Calculated properties

DFT-PBEsol gives Ga6AlAsSb6 [Imm2] (+0.5% uniaxial strain along [100]) a volume per atom of 27.7 Å³ per atom.

DFT-r2SCAN gives GaAlN₂ (gallium aluminum nitride) [R3m, #160] (at 4 GPa) a relative volume variation of -1.886 %.

DFT-r2SCAN predicts that the Hf-Ag-Au compound Hf₆Ag₅Au [Cmm2, #35] has a wavenumber of the lowest-lying optical phonon at the Brillouin zone centre (negative if imaginary) of 51.17 cm⁻¹.

r2SCAN-L gives ScAlSi (scandium aluminum silicide) [Cmcm, #63] a DOS near EF (about ±0.2 eV) of 0.307 states/eV per atom.

AM05 gives InGaB₂P₄ [Amm2, #38] a volume per atom of 16.5 Å³ per atom.

rev-vdW-DF2 predicts that Pb₅SnTe₆ (lead tin telluride) [C2/m, #12] has a formation enthalpy of -0.41 eV atom⁻¹.

AM05 predicts that K₃RbGe₂As₄ [Cm, #8] (+1% uniaxial strain along [100]) has a calculated smallest valence-to-conduction band gap at the same k-point of 1.076 eV.

DFT-r2SCAN predicts that Sr₃Se₂Te [P3̄m1, #164] has a formation enthalpy of -2.25 eV atom⁻¹.

DFT-r2SCAN predicts that Mg₂Zn₃Se₄Te [R3m, #160] has a harmonic mean of the directional hole effective masses of 0.468 m_0.

DFT-PBEsol gives ScBiSbInO6 [R3] (at 8 GPa) a static k value of 39.1.

DFT-r2SCAN gives the Fe-Pt-Ag-Ni compound FePtAgNi₅ [P4/mmm, #123] a formation enthalpy of 0.04 eV atom⁻¹.

PET-MAD-S 1.6 (machine-learned potential) predicts that BeAg2SnSe4 [I-4] has a K0 of 52 GPa.

HSE06+D3(BJ) predicts that AlGaSSe2 [Cm] has a volume per atom of 20.9 Å³ per atom.

r2SCAN+D3(BJ)-ATM gives Fr₂CuAgTiS₄ [C222, #21] (remark: without LO-TO splitting) a highest Γ-point phonon frequency of 422 cm⁻¹.

DFT-r2SCAN gives InGa₄AlSb₆ (indium gallium aluminum antimonide) [P3m1, #156] (-4.5% uniaxial strain along [11-20]) a volume per atom of 29.3 Å³ per atom.

AK13 predicts that Rb₂MgI₃Cl [Immm, #71] (remark: doubtful) has a harmonic mean of the directional hole effective masses of 3.903 m_0.

mBEEF predicts that HgIn₂Se₄ (mercury indium selenide) [P4̄2m, #111] has a formation enthalpy of -0.50 eV atom⁻¹.

DFT-HSE06 predicts that the Sc-Ni-Pd compound Sc₂NiPd [P4/mmm, #123] (remark: doubtful) has a DOS near EF (about ±0.2 eV) of 0.475 states/eV per atom.

mBEEF predicts that Ge3S2SeTe3 [R3] (on the lattice of Hf3S2SeTe3) has a DOS near EF (about ±0.2 eV) of 0.588 states/eV per atom.

rMS-RPBEl gives Mo₂CSi [Pmm2, #25] a volume per atom of 12.8 Å³ per atom.

r2SCAN+D3(BJ)-ATM gives RbHS [P2₁/m, #11] (+1.5% biaxial strain in the (010) plane) a calculated smallest valence-to-conduction band gap at the same k-point of 3.677 eV.

DFT-HSE06 gives the W-Ir-Ni compound W₂IrNi [Pmm2, #25] a calculated Eg of 0.00 eV.

GW (G₀W₀@HSE06) predicts that ScAlCO [P6₃mc, #186] has a calculated Eg of 2.71 eV.

WC gives ScPtRhZn [I-4m2] (remark: doubtful: it includes the strain energy of another functional's geometry) a formation enthalpy of -0.88 eV atom⁻¹.

r2SCAN+D3(BJ) predicts that TeSe₂ [C2, #5] has a volume per atom of 29.0 Å³ per atom.

DFT-HSE06 predicts that WH (tungsten hydride) [P6₃/mmc, #194] (-1.5% biaxial strain in the (0001) plane) has a calculated Eg of 0.00 eV.

DFT-HSE06 predicts that NbCoSn half-Heusler has a calculated smallest valence-to-conduction band gap at the same k-point of 1.689 eV.

SevenNet-0+D3(BJ) (machine-learned potential) gives Ca2MgTeO6 [C2/m] a formation enthalpy of -2.47 eV atom⁻¹.

DFT-PBEsol predicts that NiY₂GeO₆ [R3̄, #148] has a formation enthalpy of -2.47 eV atom⁻¹.

DFT-PBEsol gives Cs2PuBr3Cl3 [P1] (remark: doubtful: the gap is so narrow that the bands may be inverted) a harmonic mean of the directional hole effective masses of 4.308 m_0.

DFT (LDA) gives HgZn₄Se₂Te₃ [R3m, #160] (-1.2% uniaxial strain along [11-20]) a calculated Eg of 0.00 eV.

DFT (LDA) predicts that LuSeH [P6̄m2, #187] has a formation enthalpy of -1.51 eV atom⁻¹.